Simulation summary

r2SCAN gives a neutral Ir-on-Ti antisite in Ti2Ir6B (P4/mmm) (36-atom cell) a mean radial displacement of the defect's first coordination shell (positive outward) of 0.015 Å and a largest displacement magnitude among host-lattice atoms of 0.071 Å. r2SCAN predicts that a neutral In vacancy in Y3Pt2AgIn3 (P31m) (27-atom cell) has a mean radial displacement of the defect's first coordination shell (positive outward) of -0.632 Å and a largest displacement magnitude among host-lattice atoms of 2.394 Å.